1. amorphous SiO2 surface with an OH density of 4.1 nm⁻², tricarbonyl(trimethylenemethane)ruthenium adsorbed on a full inhibitor layer of butanoic acid (bound by nPrCOOH + OH* → C4H7O2* + H2O; 3.4 per nm²), slab cell with a surface area of 1.45 nm²: ωB97M-V//r²SCAN+rVV10 (remark: not checked against measurements; one patch of a glass that a learned potential made; the slab has a lower form) adsorption energy of the intact molecule, negative when bound -0.75 eV